Computed values

crystal, system, theory, remark, result
asymmetric 48.9° grain boundary (1 -4 0)/(-10 -2 7) (Σ51) in fcc Ir, -, PBEsol + spin-orbit coupling + Landauer transport, the same calculation in r2SCAN missed its lab check; a form of nearly equal energy has another resistance, specific resistance 0.715 fΩ m²; mean electron reflection probability 58.1 %; Landauer conductance per area 0.8132 ×10¹⁵ S/m²
pair of neutral Sn and Re atoms in vacuum, "lowest-energy state found, separate α and β spatial orbitals", scalar-relativistic Hartree-Fock, unlike r2SCAN's, net number of unpaired spins (1.5 Å apart) 3; net number of unpaired spins (1.6 Å apart) 5
aqueous cleavage of the Si-Si bond of SiF-Si across the dimer of a nine-atom cage cut from Si(100) and capped with H (a cluster model of silicon) by F⁻, "3 additional explicit H₂O, etchant at 1 mol L⁻¹, associative reaction path", LC-ωPBE-D3(BJ)/SMD//B3LYP-D4, this method missed its lab check, "Gibbs energy barrier at 25 °C (largest rise from the reactants or any minimum reached first) 60.7 kJ/mol; log10 of the Eyring rate per bond in s⁻¹ (25 °C, 1 mol/L of etchant) 2.2"
amorphous oxide of In and Ga in the atomic ratio 1:5, "In atom (neighbours O at 2.08, 2.11, 2.15, 2.19 and 2.44 Å; nearest metal Ga at 3.15 Å; 4.59 Å from the defect) at an O vacancy (charge +1; the missing O was bonded to 4 Ga; nearest metals Ga at 1.9 Å, Ga at 2.1 Å, Ga at 2.4 Å, Ga at 2.4 Å and Ga at 3.2 Å)", HSE06 on r²SCAN geometries, a learned potential made the glass; this form is never the stable one in HSE06, net s spin on the atom (in its PAW sphere) 0.008 electrons; net p spin on the atom (in its PAW sphere) 0.003 electrons; net d spin on the atom (in its PAW sphere) 0.001 electrons